At the r2SCAN level, wurtzite Al0.67Sc0.33N with Y on 16.7% of the cation sites ((0001) film at +2% biaxial strain, one quasi-random Al24Sc16Y8N48 cell) (remark: the same calculation in r2SCAN+rVV10 missed its lab check) shows a k_t² of 32.6 %.
According to PBEsol, wurtzite ZnO with Mg on 33.3% of the cation sites ((0001) film at -2% biaxial strain, one quasi-random Zn32Mg16O48 cell) (remark: not checked against measurements) has a k_t² of 6.4 %.
At the r2SCAN+rVV10 level, wurtzite Al0.75Sc0.25N with Lu on 2.08% of the cation sites (stress-free, one quasi-random Al35Sc12LuN48 cell) (remark: this method missed its lab check) shows a k_t² of 16.0 %.
According to r2SCAN+rVV10, (Sr, Zr)-codoped w-AlN with Sr on 8.33% and Zr on 8.33% of cation sites (fully relaxed, single Al₄₀Sr₄Zr₄N₄₈ SQS) (remark: this method missed its lab check) has a k_t² of 6.7 %.
According to r2SCAN, wurtzite Ga₀.₇₅Sc₀.₂₅N with 4.17% Y on the cation sublattice (fully relaxed, single Ga₃₄Sc₁₂Y₂N₄₈ SQS) (remark: not checked against measurements) has a k_t² of 8.3 %.
According to HSE06, (Ca, Hf)-codoped w-GaN with Ca on 8.33% and Hf on 8.33% of cation sites (fully relaxed, single Ga₄₀Ca₄Hf₄N₄₈ SQS) (remark: not checked against measurements) has a k_t² of 3.6 %.
According to r2SCAN, (Li, Ti)-codoped w-GaN with Li on 12.5% and Ti on 25% of cation sites (fully relaxed, single Ga₃₀Ti₁₂Li₆N₄₈ SQS) (remark: not checked against measurements; functionals disagree widely) has a k_t² of 3.7 %.
According to r2SCAN, wurtzite GaN with Zn on 4.17% of the cation sites and Hf on 4.17% of the cation sites (stress-free, one quasi-random Ga44Zn2Hf2N48 cell) (remark: not checked against measurements) has a k_t² of 1.8 %.
According to HSE06, wurtzite ZnO with uncompensated vacancies on 2.08% of the O sites (stress-free, Zn48O47 cell) (remark: not checked against measurements) has a k_t² of 6.2 %.
At the r2SCAN level, wurtzite AlN with Si on 4.17% of the cation sites and C on 4.17% of the anion sites (stress-free, one quasi-random Al46Si2C2N46 cell) (remark: the same calculation in r2SCAN+rVV10 missed its lab check) shows a k_t² of 6.3 %.
According to LDA, wurtzite ZnO with Na on 4.17% of the cation sites and Al on 4.17% of the cation sites (stress-free, one quasi-random Zn44Na2Al2O48 cell) (remark: not checked against measurements) has a k_t² of 7.8 %.
At the PBEsol level, wurtzite Al₀.₇₅Sc₀.₂₅N with Si on 2.08% of the cation sites and C on 2.08% of the anion sites (fully relaxed, single Al₃₅Sc₁₂SiCN₄₇ SQS) (remark: the same calculation in r2SCAN+rVV10 missed its lab check) shows a k_t² of 18.9 %.
According to r2SCAN, wurtzite Al₀.₆₇Sc₀.₃₃N with Be on 8.33% of the cation sites and O on 8.33% of the anion sites (fully relaxed, single Al₂₈Sc₁₆Be₄N₄₄O₄ SQS) (remark: the same calculation in r2SCAN+rVV10 missed its lab check; functionals disagree widely) has a k_t² of 19.0 %.
According to r2SCAN, hexagonal wurtzite ZnO with 2.08% anion-site Se doping (fully relaxed Zn₄₈O₄₇Se supercell) (remark: not checked against measurements) has a k_t² of 7.6 %.
At the r2SCAN+rVV10 level, (Ga, Y)-codoped w-AlN with Ga on 12.5% and Y on 12.5% of cation sites (fully relaxed, single Al₃₆Ga₆Y₆N₄₈ SQS) (remark: this method missed its lab check) shows a k_t² of 8.5 %.
At the LDA level, wurtzite GaN with 33.3% La on the cation sublattice ((0001) epitaxial film, -1% biaxial strain, alloy modeled by one Ga₃₂La₁₆N₄₈ SQS) (remark: not checked against measurements) shows a k_t² of 1.1 %.
According to LDA, wurtzite ZnO with Mg on 50% of the cation sites ((0001) film at +2% biaxial strain, one quasi-random Zn24Mg24O48 cell) (remark: not checked against measurements) has a k_t² of 30.4 %.
According to r2SCAN+rVV10, wurtzite-type GaN ((0001)-oriented film, -3% biaxial strain) (remark: not checked against measurements) has a k_t² of 0.6 %.
According to r2SCAN+rVV10, vacancy-compensated Na-doped wurtzite Zn₀.₆₇Mg₀.₃₃O (Na on 4.17% of cation sites, vacancies on 2.08% of O sites) (fully relaxed, single Zn₃₀Mg₁₆Na₂O₄₇ SQS) (remark: not checked against measurements) has a k_t² of 15.9 %.
According to HSE06, wurtzite Al0.75Sc0.25N with Be on 4.17% of the cation sites and O on 4.17% of the anion sites (stress-free, one quasi-random Al34Sc12Be2N46O2 cell) (remark: the same calculation in r2SCAN+rVV10 missed its lab check) has a k_t² of 17.6 %.
According to r2SCAN+rVV10, wurtzite Ga0.75Sc0.25N with Lu on 16.7% of the cation sites (stress-free, one quasi-random Ga28Sc12Lu8N48 cell) (remark: not checked against measurements) has a k_t² of 18.0 %.
At the r2SCAN+rVV10 level, wurtzite GaN with 16.7% Gd on the cation sublattice ((0001) epitaxial film, -2% biaxial strain, alloy modeled by one Ga₄₀Gd₈N₄₈ SQS) (remark: not checked against measurements) shows a k_t² of 1.7 %.
At the HSE06 level, wurtzite Al0.75Sc0.25N with Zn on 8.33% of the cation sites and Si on 8.33% of the cation sites (stress-free, one quasi-random Al28Sc12Si4Zn4N48 cell) (remark: the same calculation in r2SCAN+rVV10 missed its lab check) shows a k_t² of 13.9 %.
At the r2SCAN level, indium-doped wurtzite AlN, 25% of cation sites, column-ordered along the c direction (fully relaxed Al₃₆In₁₂N₄₈ supercell) (remark: the same calculation in r2SCAN+rVV10 missed its lab check) shows a k_t² of 5.5 %.